r2SCAN gives PaNiBN (P4/nmm) a mean atoms-in-molecules (AIM) charge on Pa of 2.02 e, a mean atoms-in-molecules (AIM) charge on Ni of -0.21 e, a mean atoms-in-molecules (AIM) charge on B of 0.20 e and a mean atoms-in-molecules (AIM) charge on N of -2.00 e.